Q: What does HSE06 on r2SCAN geometries give for an In atom (with a share of the trapped electrons; neighbours O at 2.14, 2.14, 2.31 and 2.58 Å; H at 2.31 Å; nearest metal Zn at 2.60 Å; 2.27 Å from the defect) at an O vacancy holding one H (charge -1; as H on metal; the missing O was bonded to 1 In and 2 Ga; nearest metals Ga at 1.6 Å, In at 2.3 Å, Ga at 2.6 Å, Zn at 3.5 Å and Ga at 3.5 Å) in amorphous InGaZnO4 of low density (5.53 g/cm³) (remark: such values missed their lab check, which had only other elements; a learned potential made the glass; metals trap two of the electrons, and in HSE06 such forms are almost never as stable as charge +1; includes a lasting rearrangement of the glass)?
A: The QCC C_Q for In-115 is -399 MHz and the quadrupole asymmetry parameter η is 0.82.

Q: What does r2SCAN give for an In atom (bonded to 5 O; 3.63 Å from the defect) at interstitial H (charge -1; as H on metal; nearest metals Zn at 1.6 Å, Ga at 1.8 Å, Zn at 2.8 Å, Zn at 2.9 Å and Ga at 2.9 Å) in amorphous In-Ga-Zn-O (In:Ga:Zn = 1:3:2) (remark: such values missed their lab check, which had only other elements; a learned potential made the glass; usually not the lowest form at this charge)?
A: The QCC C_Q for In-115 is -157 MHz and the quadrupole asymmetry parameter η is 0.61.

Task: estimate the LAK on r2SCAN geometries result for an In atom (bonded to 5 O; to 6 O without the defect; 3.22 Å from the defect) at interstitial H (charge +1; as a hydroxyl; nearest metals Ga at 2.5 Å, In at 2.6 Å, In at 2.6 Å, Zn at 2.8 Å and In at 2.9 Å) in amorphous In-Ga-Zn-O (In:Ga:Zn = 2:1:1) (remark: such values missed their lab check, which had only other elements; a learned potential made the glass).
Answer: QCC C_Q for In-115 390 MHz

Q: What does r2SCAN give for an In atom (bonded to 6 O; to 5 O without the defect; 3.53 Å from the defect) at an O vacancy holding two H (charge 0; as two H on metals; the missing O was bonded to 4 In; nearest metals In at 2.1 Å, In at 2.1 Å, In at 2.3 Å, In at 2.5 Å and In at 3.5 Å) in amorphous indium-zinc oxide (1:1 In:Zn) (remark: such values missed their lab check, which had only other elements; a learned potential made the glass; includes a lasting rearrangement of the glass; the sign means little, as η is near 1)?
A: The QCC C_Q for In-115 is -183 MHz and the quadrupole asymmetry parameter η is 0.95.